Simulation summary

Ti2N2F in I4/mmm, #139 by phonons alone in r2SCAN, at 300 K => electron MFP at 300 K from r²SCAN 3.3 nm
Sr3FeSi2O8 in Pmc21, #26 by r2SCAN+U => calculated lowest direct bandgap 2.98 eV
InGeTe3 in R-3, #148, temperature: 600, bands: hse06, carriers: holes, doping: 19 by AMSET without the carriers' screening of phonons (r2SCAN's bands fitted to HSE06's, with spin-orbit coupling) => AMSET-calculated hole mobility μ_h at 600 K 48 cm2/V·s, μ_h (AMSET, 600 K, second-best axis) 69 cm2/V·s, relative contribution of polar optical phonons to hole scattering in the pure crystal at 600 K 93 %, polar optical phonon scattering rate of holes in the pure crystal at 600 K 79.5 per ps, AMSET-calculated mobility at 600 K for a hole concentration of 10¹⁹ cm⁻³ 37 cm2/V·s, AMSET-predicted p-type electrical conductivity at a carrier density of 10¹⁹ cm⁻³ and T = 600 K 59 S/cm
PrY3Zn2 in P21/m, #11 by r²SCAN (remark: 4f moments left out) => magnetic moment 0.0 μB/atom